compound, space group, system, method, remark, E_vac − E_CBM [eV]
SrAl₂TiO₆(010) surface, C2/c, film thickness 11.0 Å, AM05, -, 3.70
ordered HfS₁.₅Se₀.₅, Pm, "sheet, 2L", r²SCAN+rVV10, -, 5.10
Pb₄SnS₂Se₃(11-20) surface, R-3m, film thickness 8.5 Å, r2SCAN, -, 3.34
Cd₂ZnSeTe₂(100) surface, Cmc2₁, film thickness 6.6 Å, r2SCAN, -, 3.66
pseudobrookite Sc₂TiO₅(010) surface, -, film thickness 10.2 Å, r2SCAN, -, 3.53
ScAgTe₂(11-20) surface, R3m, film thickness 8.4 Å, HSE06, -, 3.95
Sr₂Ca₂Bi₂S(100) surface, I4/mmm, film thickness 10.3 Å, HSE06, -, 2.37
Al₄CO₄(110) surface, Cmc2₁, film thickness 9.6 Å, WC, -, 3.96
Sc₄TiO₄Se₄(100) surface, C2/m, film thickness 13.1 Å, HSE06, doubtful, 3.84
ScCuOS(101) surface, P4/nmm, film thickness 13.2 Å, LDA, "doubtful: the cells may differ in a second way, such as a distortion that only some of them made, so their differences needn't come from the stated change", 3.54
CaO2, Pna21, "(010) surface, 5.4 Å film", PBEsol, -, 1.34
Mg5ZnO6, P-4m2, "(110) surface, 4.0 Å film", HSE06, -, 2.87
SrAg₂Te₂(11-20) surface, P-3m1, film thickness 13.9 Å, PBEsol, -, 3.22
trigonal Li₂ZrF₆(10-10) surface, -, film thickness 12.9 Å, PBEsol, -, 1.98
Ag₂GeSTe₂(010) surface, Cmc2₁, film thickness 10.9 Å, r2SCAN, -, 4.68
LaBiO₂Te(100) surface, I4mm, film thickness 4.0 Å, HSE03, -, 2.59
antifluorite Mg2Ge, Fm-3m, "(110) surface, 11.2 Å film", PBEsol, -, 3.84
MoSeTe, P6₃mc, "sheet, 1L", r2SCAN, doubtful, 4.29
ordered Sn₀.₄Ge₀.₆Se₀.₂Te₀.₈(11-20) surface, R3m, film thickness 4.3 Å, r2SCAN, -, 3.89
CsPdBr3, C2/m, "(010) surface, 10.7 Å film", HSE12+SOC, -, 4.11
SrGaSiH(11-20) surface, P3m1, film thickness 8.3 Å, HSE12, -, 3.13
ordered Cd₀.₈Hg₀.₂Se(100) surface, I-4m2, film thickness 4.3 Å, PBEsol, -, 3.98
GaAl4N5, I-4, "(100) surface, 10.4 Å film", PBEsol, -, 5.09
AgBS₂(001) surface, C2/c, film thickness 6.9 Å, LDA, -, 4.18